Calculated properties

1. Ca2SCl2 in No. 164: optB88-vdW formation energy -2.61 eV atom⁻¹
2. PtAg2In in No. 119: HSE formation energy -0.26 eV atom⁻¹